Calculated properties

[DFT-r2SCAN] Eu5Mn2O12 (No. 12): nearest neighbours (Mn–O) = 1.88 Å, nearest neighbours (Eu–O) = 2.31 Å
[r2SCAN+U+rVV10] Ce2NiF10·8H2O (P21/c): nearest neighbours (O–H) = 0.97 Å, nearest neighbours (H–F) = 1.65 Å, nearest neighbours (Ni–O) = 2.04 Å, nearest neighbours (Ce–F) = 2.19 Å
[DFT-r2SCAN] CsCu2GdP2 (No. 164): nearest neighbours (Cu–P) = 2.33 Å, nearest neighbours (Gd–P) = 2.95 Å, nearest neighbours (Cs–Cu) = 3.65 Å
[DFT-r2SCAN] K4O8RuSc3 (No. 166): nearest neighbours (Ru–O) = 2.14 Å, nearest neighbours (Sc–O) = 2.14 Å, nearest neighbours (K–O) = 2.68 Å
[r2SCAN+rVV10] BeMnRb2S4 (No. 70): nearest neighbours (Be–S) = 2.10 Å, nearest neighbours (Mn–S) = 2.18 Å, nearest neighbours (Rb–S) = 3.44 Å
[DFT-r2SCAN] Zr2TcRu (Fm-3m): nearest neighbours (Zr–Ru) = 2.83 Å, nearest neighbours (Zr–Tc) = 2.83 Å
[r2SCAN+rVV10] Ca6NP2 (No. 14): nearest neighbours (Ca–N) = 2.37 Å, nearest neighbours (Ca–P) = 2.87 Å
[DFT-r2SCAN] Ta4Co3 (P6/mmm): nearest neighbours (Co–Co) = 2.42 Å, nearest neighbours (Ta–Ta) = 2.51 Å
[r2SCAN+U] K4NiO4 (P42/nmc): nearest neighbours (Ni–O) = 1.82 Å, nearest neighbours (K–O) = 2.73 Å
[DFT-r2SCAN] Ti4CrCo10Ge5 (R-3m): nearest neighbours (Co–Ge) = 2.46 Å, nearest neighbours (Ti–Co) = 2.46 Å, nearest neighbours (Cr–Co) = 2.49 Å
[r2SCAN+rVV10] BaMgMnTe3 (No. 63): nearest neighbours (Mn–Te) = 2.68 Å, nearest neighbours (Mg–Te) = 2.98 Å, nearest neighbours (Ba–Te) = 3.52 Å
[DFT-r2SCAN] FeTiV4 (No. 12): nearest neighbours (V–V) = 2.51 Å, nearest neighbours (V–Fe) = 2.52 Å, nearest neighbours (Ti–Fe) = 2.62 Å
[DFT-r2SCAN] Ag2Al2Sr (No. 129): nearest neighbours (Ag–Al) = 2.62 Å, nearest neighbours (Sr–Ag) = 3.42 Å
[DFT-r2SCAN] CuKO6P2 (No. 15): nearest neighbours (P–O) = 1.48 Å, nearest neighbours (Cu–O) = 1.85 Å, nearest neighbours (K–O) = 2.76 Å
[r2SCAN+rVV10] ordered Cs0.375Rb0.125K0.5Cl (No. 166): nearest neighbours (K–Cl) = 3.13 Å, nearest neighbours (Rb–Cl) = 3.33 Å, nearest neighbours (Cs–Cl) = 3.40 Å
[DFT-r2SCAN] Ca3Si4Zn4 (No. 71): nearest neighbours (Si–Si) = 2.38 Å, nearest neighbours (Zn–Si) = 2.49 Å, nearest neighbours (Ca–Zn) = 3.05 Å, nearest neighbours (Ca–Si) = 3.06 Å
[DFT-r2SCAN] Ag2Mn2NpS6 (C2/m): nearest neighbours (Mn–S) = 2.40 Å, nearest neighbours (Ag–S) = 2.51 Å, nearest neighbours (Np–S) = 2.66 Å
[DFT-r2SCAN] Ca3Cr2H12 (P-3m1): nearest neighbours (Cr–H) = 1.70 Å, nearest neighbours (Ca–H) = 2.36 Å
[DFT-r2SCAN] La5Ru2 (No. 15): nearest neighbours (La–Ru) = 2.55 Å
[DFT-r2SCAN] Au11SnSr (No. 12): nearest neighbours (Au–Sn) = 2.73 Å, nearest neighbours (Au–Au) = 2.76 Å, nearest neighbours (Sr–Au) = 3.42 Å
[DFT-r2SCAN] MgNiSrZn2 (No. 44): nearest neighbours (Ni–Zn) = 2.42 Å, nearest neighbours (Mg–Ni) = 2.58 Å, nearest neighbours (Sr–Zn) = 3.23 Å
[DFT-r2SCAN] ordered Ta0.5Nb0.5As (No. 44): nearest neighbours (Ta–As) = 2.61 Å, nearest neighbours (Nb–As) = 2.62 Å
[DFT-r2SCAN] AgCd2F9Rb3 (No. 164): nearest neighbours (Cd–F) = 2.20 Å, nearest neighbours (Ag–F) = 2.21 Å, nearest neighbours (Rb–F) = 3.07 Å
[DFT-r2SCAN] MoNb4Ti (No. 164): nearest neighbours (Nb–Nb) = 2.72 Å, nearest neighbours (Ti–Mo) = 2.74 Å
[DFT-r2SCAN] BaPt3Ge2 (C2/m): nearest neighbours (Pt–Ge) = 2.45 Å, nearest neighbours (Ba–Ge) = 3.22 Å
[r2SCAN+rVV10] C12H9Br3N2Zn (No. 2): nearest neighbours (H–C) = 1.08 Å, nearest neighbours (N–C) = 1.29 Å, nearest neighbours (C–C) = 1.38 Å, nearest neighbours (C–Br) = 1.90 Å, nearest neighbours (N–Zn) = 2.04 Å, nearest neighbours (Zn–Br) = 2.33 Å
[DFT-r2SCAN] Au2Er2In (No. 127): nearest neighbours (Au–Au) = 2.87 Å, nearest neighbours (Er–Au) = 2.90 Å, nearest neighbours (Au–In) = 3.09 Å
[DFT-r2SCAN] AgIn2Y3 (No. 164): nearest neighbours (Y–Ag) = 3.12 Å, nearest neighbours (Y–In) = 3.17 Å
[DFT-r2SCAN] CaO6PtTl2 (No. 14): nearest neighbours (Pt–O) = 1.97 Å, nearest neighbours (Ca–O) = 2.23 Å, nearest neighbours (Tl–O) = 2.23 Å
[r2SCAN+rVV10] Bi2La4PS (No. 74): nearest neighbours (La–P) = 3.02 Å, nearest neighbours (La–S) = 3.06 Å, nearest neighbours (La–Bi) = 3.24 Å
[DFT-r2SCAN] Co5TeY12 (No. 71): nearest neighbours (Co–Co) = 2.16 Å, nearest neighbours (Y–Co) = 2.70 Å, nearest neighbours (Y–Te) = 3.45 Å
[r2SCAN+U] Np3O12Tl2Zn (No. 2): nearest neighbours (Np–O) = 1.85 Å, nearest neighbours (Zn–O) = 2.02 Å, nearest neighbours (Tl–O) = 2.78 Å